Calculated properties

orthorhombic Pt7Cu5 [Pmm2], neutral platinum-site vacancy (site 5 of 5), 36-atom cell
functional: r²SCAN+SOC
density of states within about 0.4 eV of the Fermi level: 0.708 states/eV per atom

tetragonal RuIrCuAl [P4mm], (110) slab, 6.1 Å film
functional: vdW-DF3-opt1
density of states within about 0.2 eV of the Fermi level: 1.052 states/eV per atom

tetragonal Pt2ZnGa2 [P4/mbm], (100) slab, 6.9 Å film
functional: PBEsol
surface energy: 1.59 J/m²

tetragonal Ag5PO4Te [P4/nmm], substitutional silicon impurity at the phosphorus site, 1 in 4
functional: HSE06
theoretical widest gap near the Fermi level: 1.328 eV
theoretical gap between filled and empty levels: 0.000 eV

tetragonal EuIrAl4Si2 [P4/mmm], substitutional zirconium impurity at the europium site, 1 in 4
functional: HSE06
substitution energy: 1.45 eV

tetragonal Fe4Pt4Ni5 [I4/m]
functional: r2SCAN
net magnetic moment: 1.38 μB per atom

rhombohedral HfTiNi2Si2 [R3m]
functional: r2SCAN
formation energy: -0.83 eV per atom

tetragonal Ti4Nb4Rh [I4/mmm], substitutional tantalum impurity at the niobium site, 1 in 12
functional: r2SCAN
density of states within about 0.4 eV of the Fermi level: 1.285 states/eV per atom

monoclinic KCNSe [P21/c], (010) slab, 3.7 Å film
functional: LDA
remark: doubtful: it includes the strain energy of another functional's geometry
surface energy: 0.16 J/m²

cubic AgAuSn [F-43m], (110) slab, 13.6 Å film
functional: mBEEF
remark: doubtful: it includes the strain energy of another functional's geometry
surface energy: 0.69 J/m²

orthorhombic Sr5CaHfO8 [Immm]
functional: HSE06
theoretical band gap: 5.07 eV

trigonal Sc2Zn2O5 [P-3m1]
functional: rigid-ion Morse (force field)
remark: without LO-TO splitting
highest zone-center phonon frequency: 805 cm⁻¹

cubic RhPtGe [F-43m]
functional: PBEsol
bulk modulus: 210 GPa

chalcopyrite CuAlSe2 [I-42d], B substituting for Cu, 1 in 8
functional: r2SCAN
lattice constant a: 5.629 Å
lattice constant c: 10.80 Å
mean distance from the doped site to its 4 nearest neighbours: 2.188 Å
change in volume per atom: -1.023 %

orthorhombic Cu2GeS3 [Imm2], substitutional sodium impurity at the copper site, 25% Na
functional: r²SCAN+D3(BJ)
density of states within about 0.4 eV of the Fermi level: 0.091 states/eV per atom

tetragonal Fe3Ir [P4/mmm], substitutional platinum impurity at the iridium site, 1 in 8
functional: r²SCAN+rVV10
substitution energy: -0.08 eV

CoAg2Cu3 [P-3m1], (10-10) surface, 9.2 Å film
functional: r2SCAN
net magnetic moment: 0.32 μB per atom

cubic PdNiSb [F-43m], (110) slab, 4.1 Å film
functional: HSE06
density of states within about 0.2 eV of the Fermi level: 0.344 states/eV per atom

rhombohedral La5As4Bi [R-3m], (11-20) slab, 8.7 Å film
functional: N12
remark: doubtful: it includes the strain energy of another functional's geometry
surface energy: 0.96 J/m²

trigonal SbTeCl [P3m1], free-standing 2D crystal, 2 layers
functional: HISS+SOC
mean electron effective mass: 0.18 electron masses

monoclinic Pb5S2SeTe2 [C2], substitutional bismuth impurity at the sulfur site (site 1 of 2), 1 in 6
functional: PBEsol
theoretical gap between filled and empty levels: 0.000 eV
theoretical widest gap near the Fermi level: 0.252 eV

ZrSnS3Se [P3m1]
functional: r²SCAN+D3(BJ)
lattice constant a: 3.693 Å
lattice constant c: 24.04 Å

rhombohedral CsRb4I5 [R-3m]
functional: PBEsol
formation energy: -1.66 eV per atom

monoclinic SnSi7C2 [Cm], neutral carbon-site vacancy (next to 2 Si), 30-atom cell
functional: rev-vdW-DF2
density of states within about 0.4 eV of the Fermi level: 0.201 states/eV per atom